Computed values

Task: estimate the transition-state theory on RPBE//r2SCAN+rVV10 result for the reaction SiH3* → SiH2* + H* (decomposition of an adsorbed fragment; the group's H moves to a surface Si atom that is bonded to its site, and its Si atom bonds to a surface Si atom that is bonded to its site) at neighbouring atoms of two dimers in one row (Si-SiH3 and Si-H) on otherwise clean Si(001)-2×1 (2.36 nm² cell) (remark: r2SCAN+rVV10 missed its lab check on barriers; a state with two lone dangling bonds may have a lower, spin-polarized form).
Answer: log10 of k in 1/s for the activated step at a temperature of 400 °C 7.9, log10 of k in 1/s for the activated step at a temperature of 600 °C 8.8, log10 of k in 1/s for the activated step at a temperature of 800 °C 9.4 and log10 of k in 1/s for the activated step at a temperature of 1000 °C 9.8

Q: What does transition-state theory on r2SCAN+rVV10 give for the etch step (*O)3Si(CH3) + HF(g) + H2O(g) → (*O)3SiF + CH4(g) + H2O(g) (HF replacing CH3, with H2O as the proton's relay) on amorphous SiO2 with 4.1 Si-CH3 per nm² (at the Si that starts bonded to O at 1.61, O at 1.64, O at 1.66 and C at 1.84 Å, whose 1.84 Å bond breaks, 1.45 nm² cell) (remark: this method missed its lab check on barriers; a lower path may exist; may include the release of crowding strain; one patch of a glass that a learned potential made; one site of one small amorphous model)?
A: The log10 k (k in s⁻¹, reaction from the adsorbed state, 25 °C) is -28.8, the log10 k (k in s⁻¹, reaction from the adsorbed state, 250 °C) is -11.5 and the log10 k (k in s⁻¹, reaction from the adsorbed state, 600 °C) is -2.3.